First-principles data

| compound | space group | system | functional | result |
|---|---|---|---|---|
| orthorhombic ZnIrLa | Pnma | neutral lanthanum vacancy (VLa), cell size N_atoms = 24 | HISS | electronic density of states near the Fermi level (within about 0.4 eV) 0.347 states/eV per atom |
| rhombohedral ordered Ta0.75Nb0.25C | R-3m | substitutional titanium impurity at the tantalum site (TiTa) (site 3 of 3), 16.7% Ti doping | MS1 | electronic density of states near the Fermi level (within about 0.4 eV) 0.306 states/eV per atom |
| Rh6PtGa | C2/m | neutral Pt-on-Ga antisite, 32-atom cell, from the pure elements | PET-OMAD-S (machine-learned potential) | formation enthalpy 1.20 eV |
| rhombohedral AgAu2PdBa6 | R3 | - | DFT-HSE06 | electronic density of states near the Fermi level (within about 0.4 eV) 0.575 states/eV per atom |